Calculated properties

Compound & Space group & System & Functional & Remark & ΔE$_{sub}$ [eV] \\
\hline
chromium gallium carbide MAX phase & P6$_3$/mmc, hexagonal & $\mathrm{As_{Ga}}$, 1 in every 8 substituted & HSE06 & doubtful: it includes the strain energy of another functional's geometry & -5.00 \\
TaRh$_4$Al$_5$ & P4/mmm, tetragonal & $\mathrm{Ge_{Al}}$ (site 1 of 3), 1 in every 20 substituted & PBEsol & - & 1.59 \\
SrZnOTe & P21 & Cd substituting for Zn, 1 in 8 & r²SCAN & - & 0.39 \\
CoPd$_2$Ni & P$\bar{6}$m2, hexagonal & $\mathrm{Au_{Ni}}$, 1 in every 9 substituted & SevenNet-l3i5 (machine-learned potential) & - & -0.55 \\
tribarium silicate & P$\bar{4}$3m, cubic & $\mathrm{Sb_{Si}}$, 1 in every 4 substituted & PBEsol & - & 6.63 \\
Ca3Pd4Al4 & I-42m & Zn substituting for Pd, 1 in 12 & r²SCAN+rVV10 & - & 1.16 \\
PbClBr & Pnma, orthorhombic & $\mathrm{Sn_{Pb}}$, 1 in every 8 substituted & r²SCAN+rVV10 & - & 0.77 \\
LaAg$_6$Al$_2$ & P4/mmm, tetragonal & $\mathrm{Ge_{Al}}$, 1 in every 8 substituted & r²SCAN & - & -0.36 \\
TaFeSi & Pnma, orthorhombic & $\mathrm{W_{Ta}}$, 1 in every 8 substituted & HSE06 & - & 0.98 \\
Na2CoSnO4 & P2/m & Sb substituting for Sn, 1 in 4 & r²SCAN+rVV10 & - & 2.04 \\
PdAgF$_6$ & P$\bar{1}$, triclinic & $\mathrm{Cl_{F}}$ (site 1 of 6), 1 in every 36 substituted & r²SCAN+rVV10 & doubtful: it includes the strain energy of another functional's geometry & 1.18 \\
HfPt$_2$S$_3$Se$_3$ & P3m1, trigonal & $\mathrm{Te_{Se}}$ (site 2 of 3), 1 in every 12 substituted & r²SCAN+D3(BJ) & - & 1.04 \\
In$_5$Al$_2$Sb$_7$ & Cm, monoclinic & $\mathrm{Ga_{In}}$ (site 1 of 5), 1 in every 15 substituted & PET-OMat-S (machine-learned potential) & - & -0.04 \\
niobium monosulfide & P$\bar{3}$m1, trigonal & $\mathrm{Ag_{Nb}}$, 1 in every 18 substituted & PET-MAD-S 1.6 (machine-learned potential) & - & 1.69 \\
VW2MoSi8 & P4/mmm & Ge substituting for Si (next to 5 Si, 4 V and 1 W), 1 in 32 & vdW-DF3-opt1 & - & 0.54 \\
ordered GeS$_{0.5}$Se$_{0.5}$ & P3m1, trigonal & $\mathrm{Sb_{S}}$ (site 1 of 3), 1 in every 12 substituted & r²SCAN & doubtful: it includes the strain energy of another functional's geometry & 1.02 \\